Calculated properties

According to r2SCAN+U, SrCoRuO₆ (P312) has a rate of change of the band gap with pressure of -5.5 meV/GPa, a calculated V(dE_g/dV) of 0.53 eV, a calculated hydrostatic deformation potential of the lowest direct gap (dE/d ln V) of 0.27 eV, a slope of ln(magnetic moment) vs. ln(volume) of 0.21 and a bulk modulus (K) of 96.5 GPa.
At the r²SCAN level, Cs₂KRh(CN)₆ (P2₁/c) shows a rate of change of the band gap with pressure of 45.1 meV/GPa, a calculated V(dE_g/dV) of -0.71 eV, a calculated hydrostatic deformation potential of the lowest direct gap (dE/d ln V) of -0.78 eV and a bulk modulus (K) of 15.7 GPa.
At the r²SCAN level, BaSr2Hf2O7 (I4/mmm) shows a rate of change of the band gap with pressure of 10.7 meV/GPa, a calculated V(dE_g/dV) of -1.56 eV, a calculated hydrostatic deformation potential of the lowest direct gap (dE/d ln V) of -0.14 eV and a bulk modulus (K) of 145 GPa.
According to r2SCAN+rVV10, Mg2CdSeS2 (Cmc21) has a rate of change of the band gap with pressure of 68.8 meV/GPa, a calculated V(dE_g/dV) of -4.00 eV, a calculated hydrostatic deformation potential of the lowest direct gap (dE/d ln V) of -4.00 eV and a bulk modulus (K) of 58.1 GPa.
At the r2SCAN+rVV10 level, cubic antiperovskite Sr₃BiN shows a rate of change of the band gap with pressure of -35.0 meV/GPa, a calculated V(dE_g/dV) of 1.73 eV, a calculated hydrostatic deformation potential of the lowest direct gap (dE/d ln V) of 1.73 eV and a bulk modulus (K) of 49.4 GPa.
According to r²SCAN, Cs₂NaCoH₆ (P3̄m1) has a rate of change of the band gap with pressure of 73.1 meV/GPa, a calculated V(dE_g/dV) of -0.95 eV, a calculated hydrostatic deformation potential of the lowest direct gap (dE/d ln V) of -0.92 eV and a bulk modulus (K) of 13.0 GPa.
According to r2SCAN+rVV10, SnGe2As4 (P-42m) has a rate of change of the band gap with pressure of -51.6 meV/GPa, a calculated V(dE_g/dV) of 2.73 eV, a calculated hydrostatic deformation potential of the lowest direct gap (dE/d ln V) of 2.73 eV and a bulk modulus (K) of 52.9 GPa.
According to r²SCAN, zinc tin trioxide (Pnma) has a rate of change of the band gap with pressure of 39.5 meV/GPa, a calculated V(dE_g/dV) of -7.64 eV, a calculated hydrostatic deformation potential of the lowest direct gap (dE/d ln V) of -7.40 eV and a bulk modulus (K) of 193 GPa.
According to r2SCAN+rVV10, C4H8CuN4O8 (C2/c) has a rate of change of the band gap with pressure of 87.6 meV/GPa, a calculated V(dE_g/dV) of -2.29 eV, a calculated hydrostatic deformation potential of the lowest direct gap (dE/d ln V) of -2.34 eV and a bulk modulus (K) of 26.1 GPa.
At the r²SCAN level, Ba₂Sn (Pnma) shows a rate of change of the band gap with pressure of -19.2 meV/GPa, a calculated V(dE_g/dV) of 0.40 eV, a calculated hydrostatic deformation potential of the lowest direct gap (dE/d ln V) of 0.40 eV and a bulk modulus (K) of 20.9 GPa.
According to r²SCAN, LuBi₃O₆ (R3̄) has a rate of change of the band gap with pressure of -57.6 meV/GPa, a calculated V(dE_g/dV) of 3.50 eV, a calculated hydrostatic deformation potential of the lowest direct gap (dE/d ln V) of 1.88 eV and a bulk modulus (K) of 60.7 GPa.
According to r2SCAN+rVV10, Yb₂Cu₃(TeO₃)₄Cl₄ (P1̄) has a rate of change of the band gap with pressure of 9.3 meV/GPa, a calculated V(dE_g/dV) of -0.39 eV, a calculated hydrostatic deformation potential of the lowest direct gap (dE/d ln V) of -0.37 eV, a slope of ln(magnetic moment) vs. ln(volume) of 0.02 and a bulk modulus (K) of 41.7 GPa.